PBE gives Mg$_3$Hg$_3$Se$_5$S (Cm) an energy of mixing from MgHgS2 and MgHgSe2 in the R3m structure of 8.359 meV/atom and a hole mass (harmonic mean over directions) of 0.145 m_e.